Zr-Ir-Pd compound Zr₂IrPd (space group Amm2) / r2SCAN meta-GGA / unscreened free-carrier plasma energy ħω_p: 3.96 eV / minimum principal-axis bare plasma energy ħω_p,min: 3.31 eV / lowest plasmon frequency: 12.41 eV / absorptance averaged over the solar spectrum in the opaque limit: 44 % / light transmittance τv of a 10 nm layer: 24 % / hyperbolic window width: 0.00 eV
La-Ni-Au-Zn compound La₂NiAuZn (space group P2₁/m) / r2SCAN meta-GGA / reflectance (λ = 450 nm): 50 % / reflectance (λ = 550 nm): 57 % / reflectance (λ = 633 nm): 56 % / reflectance (λ = 650 nm): 56 %
chromium iron phosphide CrFe₃P₄ (space group Pm) / r2SCAN meta-GGA / mean Bader basin volume V_Bader of Cr: 9.0 Å3 / mean Bader basin volume V_Bader of Fe: 9.5 Å3 / mean Bader basin volume V_Bader of P: 14.0 Å3
Cm(OH)₂F (space group P2₁/m) / HSE06 hybrid DFT / theoretical Eg: 5.50 eV
barium calcium lead chloride BaCa₂PbCl₈ (space group P2/m) / r2SCAN shifted to the HSE06 gap + SOC / refractive index extrapolated to infinite wavelength: 1.77 / ε∞: 3.12 / real part of the complex refractive index at 589 nm: 1.81 / Δn (long-wavelength limit): 0.033 / double refraction for 589 nm light: 0.034 / constringence: 28
cerium iridium germanide CeIr₂Ge₂ (space group P4/nmm) / r2SCAN meta-GGA / dNN(Ir–Ge): 2.43 Å / dNN(Ce–Ir): 3.23 Å
Mg-Pd-In compound MgPd₁₄In (space group P4/mmm) / r2SCAN meta-GGA / mean Bader basin volume V_Bader of Mg: 5.4 Å3 / mean Bader basin volume V_Bader of Pd: 16.0 Å3 / mean Bader basin volume V_Bader of In: 13.9 Å3
FeTeBr₇ (space group P1) / r2SCAN+U+rVV10 / density-of-states mass of conduction electrons: 11 m_0 / effective density of states at the conduction band edge at 300 K: 9e+20 cm⁻³ / ΔE to next CB (same spin): 0.01 eV / separation between Ec↑ and Ec↓: 0.01 eV / hole eff. mass: 4.0 m_0 / hole DOS effective mass: 4.5 m_0